Simulation summary

[r²SCAN+rVV10] Bi₈Se₉ (R3̄m, #166), dilute Sr impurity (remark: it replaces Bi): E_sol at the solubility limit = 0.27 eV, relaxation volume ΔV_rel = 0.4 Å³ per solute atom